Calculated properties

- gas-phase dissociation NiCl2(NCMe) → NiCl2 + MeCN, NCMe: acetonitrile: ωB97M-V//ωB97X-D3(BJ) (remark: not checked against measurements) bond dissociation energy at 0 K 0.91 eV
- gas-phase TiF4(C2H4) fragmenting into TiF3(C2H4) and atomic fluorine: PBE0-D3(BJ)//ωB97X-D3(BJ) (remark: not checked against measurements) bond dissociation energy at 0 K 5.05 eV
- gas-phase dissociation SiCl3(OSiMe3) → SiCl3 + OSiMe3: PBE0-D3(BJ)//ωB97X-D3(BJ) (remark: not checked against measurements) bond dissociation energy at 0 K 5.62 eV
- gas-phase dissociation ZrCl4(OMe2) → ZrCl3(OMe2) + Cl: r²SCAN-D4//ωB97X-D3(BJ) (remark: not checked against measurements) bond dissociation energy at 0 K 4.77 eV
- gas-phase CF3OCHF2 fragmenting into CF3OCHF and atomic fluorine, parent molecule: difluoromethyl trifluoromethyl ether: CCSD(T)//ωB97X-D3(BJ) (remark: not checked against measurements) bond dissociation energy at 0 K 5.28 eV
- the gas-phase dissociation Au(PF3) → Au + PF3: CCSD(T)//ωB97X-D3(BJ) (remark: not checked against measurements) bond dissociation energy at 0 K 0.75 eV
- gas-phase dissociation 4-MeOC6H4NH2 → C7H8NO (SMILES COc1ccc([NH])cc1) + H, parent molecule: 4-methoxyaniline: B2GP-PLYP-D3(BJ)//ωB97X-D3(BJ) (remark: not checked against measurements; spin-contaminated) bond dissociation energy at 0 K 3.82 eV
- the gas-phase dissociation n-C3F7OCH3 → CH3OCFCF2CF3 + F, parent molecule: heptafluoropropyl methyl ether: r²SCAN-D4//ωB97X-D3(BJ) (remark: not checked against measurements) bond dissociation energy at 0 K 5.01 eV
- the gas-phase dissociation YBr2(NH2) → YBr(NH2) + Br: PBE0-D3(BJ)//ωB97X-D3(BJ) (remark: not checked against measurements) bond dissociation energy at 0 K 4.70 eV
- the gas-phase dissociation HfCl(NH2)3 → Hf(NH2)3 + Cl: PBE0-D3(BJ)//ωB97X-D3(BJ) (remark: not checked against measurements) bond dissociation energy at 0 K 5.43 eV
- the gas-phase dissociation Zr(MeCp)2Me → Zr(MeCp)2 + CH3: r²SCAN-D4//ωB97X-D3(BJ) (remark: not checked against measurements) bond dissociation energy at 0 K 2.76 eV
- gas-phase dissociation CrO2Me2 → CrO2Me + CH3: r²SCAN-D4//ωB97X-D3(BJ) (remark: not checked against measurements; the double hybrid and the other functionals disagree) bond dissociation energy at 0 K 2.43 eV
- the gas-phase dissociation InHI2 → InI2 + H: B2GP-PLYP-D3(BJ)//ωB97X-D3(BJ) (remark: not checked against measurements) bond dissociation energy at 0 K 2.54 eV
- gas-phase dissociation GeEt3 → GeEt2 + C2H5: B2GP-PLYP-D3(BJ)//ωB97X-D3(BJ) (remark: not checked against measurements) bond dissociation energy at 0 K 1.94 eV
- gas-phase RuI4 fragmenting into RuI3 and atomic iodine: CCSD(T)//ωB97X-D3(BJ) (remark: not checked against measurements; includes a large, rough spin-orbit shift) bond dissociation energy at 0 K 1.73 eV
- gas-phase dissociation ScCl2(OEt) → ScCl(OEt) + Cl: PBE0-D3(BJ)//ωB97X-D3(BJ) (remark: not checked against measurements) bond dissociation energy at 0 K 5.19 eV